According to HSE06, the (110) surface of VCo4Al5 (space group P4/mmm) (4.0 Å film) has a theoretical band gap of 0.0 eV. According to rMS-RPBEl, a (100)-oriented surface of RuB (ruthenium monoboride) (space group I4_1md) (thickness t = 8.5 Å) has a theoretical band gap of 0.0 eV. At the HISS level, FeNb8(010) surface (space group Fmmm) (thickness t = 19.4 Å) shows a theoretical band gap of 0.0 eV. At the r2SCAN level, a (100)-oriented film of Al5Pd2Zr (ca. 10 Å thick, in the ordered crystal's own setting) shows a theoretical band gap of 0.0 eV.